DFT results

Q: What does r²SCAN give for magnesium chromium selenide (MgCr2Se4) (space group Fd-3m)?
A: The electron DOS effective mass is 1.4 m_e, the effective DOS Nc (T = 300 K) is 4.3e+19 cm⁻³, the energy separation to the next conduction band of the same spin is 0.00 eV, the energy offset to the CBM of the other spin channel is 0.59 eV, the mh is 3.4 m_e and the valence-band density-of-states effective mass is 5.8 m_e.

Task: estimate the r2SCAN+U result for copper magnesium manganese oxide (CuMgMn3O8) (space group C2/m).
Answer: minimum Mn–O interatomic distance 1.88 angstrom, minimum Cu–O interatomic distance 2.00 angstrom and minimum Mg–O interatomic distance 2.00 angstrom

Task: estimate the r²SCAN result for Sc2Pt4GaAl (space group Amm2).
Answer: DOS at the Fermi level 0.50 per eV per atom

Task: estimate the r2SCAN shifted to the HSE06 gap result for Lu2O2(SO4) (lutetium oxysulfate) (space group C2/c).
Answer: refractive index at 589 nm normal to the bc plane 1.86, index of refraction for c-polarized light (589 nm) 1.91 and refractive index n along [010] at λ = 589 nm 1.91

Q: What does r2SCAN+rVV10 give for rubidium silver plutonium sulfide (Rb3AgPu2S6) (space group C2/m)?
A: The magnetization M is 0.00 μB per atom.

Q: What does r2SCAN+rVV10 give for NaTlHgCl4 (space group P21/m)?
A: The V/N is 27.7 Å3/atom.

Q: What does r²SCAN give for intermetallic TiPd12Bi3 (space group P4/mmm)?
A: The ħω_p is 3.09 eV, the √⟨v_F²⟩ is 2.79 ×10⁵ m/s, the ρ0λ product is 16.7 ×10⁻¹⁶ Ω m², the minimum plasma frequency is 2.50 eV, the max. plasma freq. is 3.35 eV and the figure of merit ρλ along the optimal transport axis is 14.6 ×10⁻¹⁶ Ω m².

Task: estimate the r²SCAN result for B2FeRhRu4Sc2 (space group P4/mbm).
Answer: Sc 3d orbital occupancy per atom 1.8, barycentre of the filled part of the Sc 3d band referenced to the Fermi energy -2.32 eV, Fe 3d orbital occupancy per atom 6.4, barycentre of the filled part of the Fe 3d band referenced to the Fermi energy -3.21 eV, Ru 4d orbital occupancy per atom 7.3 and barycentre of the filled part of the Ru 4d band referenced to the Fermi energy -2.43 eV

Q: What does r2SCAN+rVV10 shifted to the HSE06 gap give for NbP2Se6 (space group P1)?
A: The calculated blueshift of the absorption onset from the bandgap is 0.07 eV, the lowest photon energy with direct absorption coefficient α_dir ≥ 10 μm⁻¹ is 1.37 eV, the optical absorption coefficient for vertical transitions at a wavelength of 589 nm is 6.9 per μm and the theoretical maximum power conversion efficiency of a 0.5 μm thick solar cell from direct absorption is 28.5 %.

Task: estimate the r²SCAN result for intermetallic Mg6Cu6Zn (space group P6/mmm).
Answer: formation energy -0.04 eV atom⁻¹

Task: estimate the r²SCAN result for intermetallic Sc3IrZn2 (space group Cmmm).
Answer: principal component of the electric field gradient at the zinc site -0.84 ×10²¹ V/m², electric field gradient asymmetry η at the zinc nucleus 0.25, magnitude of the Zn quadrupole coupling constant 2.48 MHz and frequency of the uppermost Zn NQR line 0.736 MHz

Task: estimate the r²SCAN result for Gd-155 Mossbauer data on gadolinium palladium germanide (GdPd2Ge2) (space group I4/mmm).
Answer: Gd Mössbauer isomer shift with respect to a source in SmPd3 0.61 mm/s, signed quadrupole coupling constant (QCC) of Gd -0.47 mm/s, principal component of the electric field gradient at the gadolinium site -1.07 ×10²¹ V/m² and electric field gradient asymmetry η at the gadolinium nucleus 0.04